SG4 predicts that NiPtBi3 [P21/m] has a DOS within ~0.4 eV of E_F of 0.525 states/eV per atom.
DFT (PBEsol) gives the neutral barium vacancy in Ba2PdZn3Ga4 [P-4m2] (30-atom simulation cell) a DOS within ~0.4 eV of E_F of 0.469 states/eV per atom.
HSEsol gives the (110) facet of Ti2MoCu [Fm-3m] (6.5 Å thin film) a computed band gap of 0.00 eV.
DFT (PBEsol) predicts that the (110) facet of MgVCo2 [P4/mmm] (6.1 Å thin film) has a net magnetization of 0.04 Bohr magnetons per atom.
DFT (r2SCAN) predicts that Pb4SSe2Te [P4/mmm] has a conduction-band effective mass of 0.15 m_0.
DFT (PBEsol) predicts that the (11-20) surface of Hf2CSn [R3m] (4.9 Å film) has an E_surf of 2.27 J/m^2.
hybrid DFT (HSE06) gives iridium(III) bromide (IrBr3) [C2/m] a conduction-band effective mass of 0.98 m_0.
DFT (PBEsol) predicts that the (100) facet of Cs2TeCl4Br2 [I4/mmm] (3.8 Å thin film) has an E_surf of 0.10 J/m^2.
SevenNet-0 (machine-learned potential) gives a neutral rhodium antisite on the nickel site (next to 4 Nb, 4 Ni and 4 Rh) in Nb2Rh3Ni3 [Pmmm] (32-atom supercell, elemental reference states) an energy of formation of -0.36 eV.
DFT (r2SCAN) gives platinum-site zinc in La2PtPd5 [Pbam] (substitution level 1/4) a DOS within ~0.4 eV of E_F of 0.211 states/eV per atom.
hybrid DFT (HSE06) predicts that Ba2Sr2P2O [I4/mmm] has a Voigt–Reuss–Hill shear modulus of 32.04 GPa, a VRH-averaged elastic modulus E of 79.24 GPa, a C11 of 107.9 GPa, a C12 of 23.56 GPa, a C13 of 24.20 GPa and a C33 of 92.55 GPa.
BEEF-vdW predicts that a (110) surface slab of Mg3Ir2Ag (thickness t ≈ 11 Å (ordered-cell indices)) has a work function Φ of 4.50 eV.
hybrid DFT (HSE06) gives oxygen-site hydrogen (next to 2 Mo and 2 Ni) in Ni2Mo3O8 [P63mc] (substitution level 1/16) (remark: doubtful) a net μ_spin per cell of 7 μ_B.
DFT (LDA) gives Ti3VS8 [Immm] (remark: doubtful: it includes the strain energy of another functional's geometry) a formation energy referenced to the P42/mnm phases of TiS2 and VS2 of 23.14 meV per atom.
DFT (PBEsol) gives Ti4Sb4Te3Se [C2] a formation energy per atom of -0.60 eV/atom.
TM gives the (001) facet of RhPt8Al2 [C2/m] (17.7 Å thin film) a work function Φ of 4.82 eV.
SG4 predicts that Nb2V3Al [P63/mmc] (remark: doubtful: it includes the strain energy of another functional's geometry) has a formation energy per atom of -0.14 eV/atom.
DFT (PBEsol) predicts that Ba2Sr2IrS6 [R32] has a formation energy referenced to the R-3c phases of Ba4IrS6 and Sr4IrS6 of 12.03 meV per atom.
BEEF-vdW predicts that Ni6Zn2C [P4/mmm] has a DOS within ~0.4 eV of E_F of 0.605 states/eV per atom.
DFT (r2SCAN) gives a neutral aluminum antisite on the indium site (site 2 of 4) in In7AlSb8 [Amm2] (32-atom simulation cell) a mean outward NN displacement Δr around the defect of -0.124 Å and a maximum host-atom displacement of 0.131 Å.
r2SCAN+rVV10 predicts that copper-site cadmium (site 1 of 2) in Cu2SbTe3 [Cc] (substitution level 1/12) (remark: doubtful: it includes the strain energy of another functional's geometry) has a substitution energy of -0.58 eV.
r2SCAN+SOC gives the (110) surface of Cu2SnS2Se [Cmc21] (17.3 Å film) an EA of 4.90 eV.
SCAN+rVV10 gives the (100) facet of Y6CSe3S2 [C2/m] (9.5 Å thin film) (remark: doubtful: it includes the strain energy of another functional's geometry) an E_surf of 1.37 J/m^2.
DFT (r2SCAN) predicts that the (100) facet of PdCuIn4 [I422] (13.2 Å thin film) has a computed band gap of 0.00 eV.
vdW-DF-cx predicts that a neutral platinum antisite on the bismuth site in Pt5SiBi [P4/mmm] (28-atom supercell, elemental reference states) (remark: doubtful: it includes the strain energy of another functional's geometry) has an energy of formation of 0.12 eV.
DFT (LDA) gives a neutral aluminum interstitial in CaAlAsO [P63mc] (32-atom simulation cell) (remark: doubtful) a net μ_spin per cell of 0.418 μ_B and a largest atomic spin magnetic moment of 0.092 μ_B.
GW (G0W0 from r2SCAN) predicts that CuAgB2C8N8 [F-43m] has a computed band gap of 5.17 eV.
SevenNet-0 (machine-learned potential) predicts that selenium-site bromine (site 3 of 5) in NbMo3S3Se5 [Cm] (substitution level 1/10) (remark: doubtful: it includes the strain energy of another functional's geometry) has a substitution energy of 0.65 eV.
BEEF-vdW predicts that Y6ZnTe3S2 [C2/m] has a DOS within ~0.4 eV of E_F of 0.446 states/eV per atom.
hybrid DFT (HSE06) predicts that the (010) facet of Mg2Y3Au3Zn [Amm2] (19.5 Å thin film) has a computed band gap of 0.00 eV.
HSEsol predicts that As substituting for Al in B2 CoAl [Pm-3m] (25% As) has a DOS within ~0.4 eV of E_F of 0.194 states/eV per atom, a spin polarization P close to the Fermi level of 10.67 %, a net μ_spin per cell of 2.999 μ_B and a largest atomic spin magnetic moment of 0.924 μ_B.
DFT (r2SCAN) predicts that a sheet of SnSe2 [R-3m] (3 layers) has a VBM depth below vacuum of 6.32 eV.